r2SCAN, of the electrons alone, at long wavelengths predicts that tetragonal BiLiS2 [I4_1/amd, tetragonal] has a birefringence δ of 1.369 and an index of refraction (n) of 3.912.
Boltzmann equation in PET-OMat, on a structure that the potential relaxed and DFT didn't predicts that tetragonal Cu2PbO4 [I4_1/a, tetragonal] (temperature: 300, grain: 50) has an orientationally averaged κ_ph at T = 300 K from the BTE with MLIP force constants of 3.22 W/mK, a lattice contribution to the thermal conductivity at 300 K, maximum over all directions (Boltzmann transport, machine-learnt potential) of 3.70 W/mK, a lattice contribution to the thermal conductivity at 300 K, minimized over direction (Boltzmann equation, ML interatomic potential) of 2.99 W/mK, a max/min LTC anisotropy at 300 K (MLIP-BTE) of 1.24, a Tr(κ_L)/3 of the isotope-pure crystal at 300 K from the phonon Boltzmann equation with an ML interatomic potential of 3.24 W/mK and a mean ratio of phonon linewidth to phonon frequency at 300 K from the Boltzmann equation with MLIP force constants of 2.26 %.
PBEsol, with the gap widened to HSE06's gives rock-salt BaO [Fm-3m] (carriers: electrons) an ε_∞ (scissor-corrected to the HSE06 gap) of 3.7 and a static dielectric constant with the band gap corrected to the HSE06 value of 158.8.
r²SCAN gives the (100) surface of Zn2SnSiAs4 [I-4] a γ_surf of 0.79 J/m^2.
r²SCAN gives the (101) face of orthorhombic CuCaO3 [Pnma, orthorhombic] a γ_surf of 0.88 J/m^2.
r²SCAN gives the (041) face of orthorhombic MnMgB4 [Pbam, orthorhombic] a work function Φ of 4.54 eV.
r²SCAN predicts that hexagonal WScN2 [P6_3/mmc, hexagonal] has a bulk modulus B_0 of 299 GPa.
r²SCAN predicts that tetragonal BeSiB2P4 [I-4, tetragonal] (temperature: 300) has a r2SCAN BTE lattice thermal conductivity along c at 300 K of 159.30 W/mK.
r2SCAN with the coupling to phonons gives orthorhombic Nb3Ti2B2 [Pmmn, orthorhombic] (spin-orbit: if heavy) a Sommerfeld coefficient γ (r2SCAN, SOC-corrected where applicable) of 24.98 mJ/(mol K²).
r²SCAN gives cubic CuNiSc2 [Fm-3m, cubic] a formation energy from the elements of -0.36 eV per atom.
r2SCAN+D4, for the best-conducting or the mean polarisation gives AuSbTe4 [P-3m1] (wavelength: 633, thickness: 10) (remark: above a zero of ε1 at 6.18 eV that is too damped to count) a lowest plasmon energy ħω_p (highest-conductivity or averaged polarization) of 16.69 eV.
r2SCAN+rVV10 predicts that triclinic Mo2OsTe4 [P-1, triclinic] has a D_calc of 8.33 g/cm3, a ΔE vs. competing phases of -23 meV per atom and a cohesion energy of 4.61 eV per atom.